Computed values

Formula	Space group	Theory	Polycrystalline longitudinal sound velocity [km s⁻¹]	Polycrystalline transverse sound velocity [km s⁻¹]	θ<sub>D</sub> from the elastic constants C<sub>ij</sub> [K]
chalcopyrite ZnSnN2	I-42d	r²SCAN+rVV10, from the elastic constants	6.09	3.22	443